Calculations on the transition state in the aqueous cleavage of the Ga-P bond of Ga(OH)2(H2O)-PH2 (a cluster model of GaP) by OH⁻ (no further explicit waters, etchant at 1 mol/L, hydrolysis; at this point: Ga-O forms, Ga-P breaks and H transfer) with B3LYP-D4/C-PCM yield a Ga–P distance to the leaving group of 3.161 Å, an unsigned wavenumber of the imaginary mode of 164 cm⁻¹, a forming Ga–O bond distance of 2.042 Å and an attack angle relative to the bond to the leaving group of 72 degrees.
Calculations on SiMe3F adsorbed on bare Ge(100), with buckled dimers (p(2×2)) (coverage 0.78 per nm², intact) with r2SCAN+rVV10 yield a sum of the net atomic Bader charges over the adsorbate of -0.04 e and an E_vac(after adsorption) − E_vac(before adsorption) of -0.63 eV.
With DFT (r2SCAN), we obtain for an In atom (neighbours O at 2.12, 2.16, 2.19, 2.20, 2.30 and 2.60 Å; nearest metal In at 3.33 Å; 6.97 Å from the defect) at an O vacancy (charge +1; the missing O was bonded to 2 In and 2 Zn; nearest metals In at 2.0 Å, Zn at 2.2 Å, Zn at 2.6 Å, In at 3.2 Å and In at 3.5 Å) in amorphous oxide with a metal composition of In:Ga:Zn = 4:2:3 (remark: a learned potential made the glass; it may ionize in a larger cell; this form is never the stable one in HSE06) a N_s↑ − N_s↓ in the atom's PAW sphere of 0.006 electrons, a p-orbital spin population in the atom's PAW sphere of 0.001 electrons and a n_d↑ − n_d↓ in the atom's PAW sphere of 0.000 electrons.
Calculations on MoO2Cl2 adsorbed on a full inhibitor layer of butanethiol (bound by BuSH → C4H9S* + ½ H2; 6.1 per nm²) on bare Co(0001) surface (1.47 nm² cell) with r2SCAN+rVV10 yield a shortest distance from the molecule's Mo to an inhibitor's H of 3.18 Å, a vertical distance of the precursor's Mo above the undisturbed layer's highest heavy atom of 3.1 Å and a q_Bader of the adsorbed molecule of -0.33 e.
Calculations on a germanium substitutional on phosphorus (Ge(P)) in zincblende boron phosphide (F4̄3m, cubic) (charge -1) with DFT (r2SCAN) yield a Ge-B bond length (4 nearest B atoms) of 2.05 Å and a radial force constant k_r between Ge and each of its 4 nearest B neighbours of 9.8 eV/Å².
With r2SCAN+rVV10//rev-vdW-DF2, we obtain for the reaction ring-C6* → chain-C6* on Al/Ni-terminated NiAl(110) (chain-C6: a chain of bare carbon atoms, ring-C6: a ring of bare carbon atoms) (remark: not checked against measurements) a Δ_rE for separately adsorbed species of -1.35 eV.
With rev-vdW-DF2, we obtain for Mo(321) with adsorbed MoBr₄ a shortest adsorbate-surface Mo-Mo bond length of 2.44 Å, a smallest bond length between Br of the adsorbate and Mo of the surface of 2.66 Å and a length of the longest Mo-Br bond within the adsorbed species of 2.83 Å.
With HSE06 on r2SCAN geometries, we obtain for the intrinsic stacking fault on (111) in ZnSe (F-43m) (under 2% compressive biaxial strain in the plane) a fault-induced potential step ΔV (electron potential energy), crossing towards the cation face of 0.003 eV.
Calculations on the reaction Mo(cht)(CO)2* + H2 → MoH(cht)(CO)2* + H* (with that H on an atom that held the fragment) on amorphous Si3N4 with 4.3 NH2 and 4.3 NH per nm², carrying the product of Mo(cht)(CO)3 → Mo(cht)(CO)2* + CO (1.16 nm² cell, gas at 10 Pa) with transition-state theory on r2SCAN+rVV10 (remark: not checked against measurements; a lower path may exist; its edge-sharing tetrahedra may be unusually reactive; one patch of a glass that a learned potential made; the adsorbed and transition states count from slightly different forms of the surface; the reference surface relaxed to a lower form; the slab has a lower form; with estimated vibrations) yield a log10 of the attempt frequency for reaction from the adsorbed state in s⁻¹ at 250 °C of 11.5 and a log k (base 10, k in s⁻¹) for the surface reaction from the adsorbed state at 250 °C of 1.5.
With r2SCAN+rVV10, we obtain for W 5-mer on monolayer hexagonal BN (lowest flat-lying form) a minimum W-W interatomic distance in the cluster of 2.27 Å, a shortest bond length to surface N of 2.14 Å, a Bader charge transfer from the cluster to the support (positive when the cluster loses electrons) of 1.23 e, a Σm_Hirshfeld over the cluster atoms (spin only) of 1.8 μB and an adhesion energy of the cluster to the support, without cluster relaxation energy (positive = attractive) of 3.22 eV.
Calculations on the gas-phase dissociative ionization e⁻ + In(CH2SiMe3)Cl2 → InCl2⁺ + CH2SiMe3 + 2 e⁻ with r2SCAN-D4//ωB97X-D3(BJ) (remark: not checked against measurements) yield a 0 K thermochemical limit for the reaction of 10.74 eV.
Calculations on B19 MoIr (r2SCAN structure, axes b < a < c) with LAK yield a ρ₀λ product along a (constant mean free path approximation) of 6.48 ×10⁻¹⁶ Ω m², a ρ₀λ product along b (constant mean free path approximation) of 6.25 ×10⁻¹⁶ Ω m², a (ρ₀λ)_c, constant mean free path of 8.43 ×10⁻¹⁶ Ω m² and a ρλ (constant λ, from direction-averaged σ) of 6.93 ×10⁻¹⁶ Ω m².